Simulation summary

RbCr3S3 (space group P6_3/m, hexagonal), at 600 K | r²SCAN | median heat-carrier speed in the most thermally conductive direction 2.1 km s⁻¹ | κ-weighted median phonon lifetime for transport along the most conductive direction 1.6 ps
PdSiS3 (space group C2/m, monoclinic), at 600 K | r²SCAN+rVV10 | median speed of heat-carrying phonons along the lowest-κ direction 1.0 km s⁻¹ | median relaxation time of heat-carrying phonons along the lowest-κ direction 12 ps
Ra3In2O5Cl2 (space group I4/mmm, tetragonal), at 300 K | r²SCAN | median speed of heat-carrying phonons along the lowest-κ direction 1.4 km s⁻¹ | median relaxation time of heat-carrying phonons along the lowest-κ direction 42 ps
Cu2NiGeO4 (space group P2/m, monoclinic), at 600 K | r²SCAN+U | median heat-carrier speed in the most thermally conductive direction 4.2 km s⁻¹ | κ-weighted median phonon lifetime for transport along the most conductive direction 20 ps
AgSbO3 (space group C2/m), at 600 K | r²SCAN | median speed of heat-carrying phonons along the lowest-κ direction 1.8 km s⁻¹ | median relaxation time of heat-carrying phonons along the lowest-κ direction 3.2 ps
K2Sn2Si2O7 (space group P-3m1, trigonal), at 300 K | r²SCAN | median heat-carrier speed in the most thermally conductive direction 2.3 km s⁻¹ | κ-weighted median phonon lifetime for transport along the most conductive direction 7.5 ps
IrAsS4 (space group C2/m, monoclinic), at 300 K | r²SCAN+rVV10 | median speed of heat-carrying phonons along the lowest-κ direction 1.1 km s⁻¹ | median relaxation time of heat-carrying phonons along the lowest-κ direction 84 ps
CsKCa2Sb2 (space group P4mm), at 300 K | r²SCAN+rVV10 | median heat-carrier speed in the most thermally conductive direction 1.3 km s⁻¹ | κ-weighted median phonon lifetime for transport along the most conductive direction 4.8 ps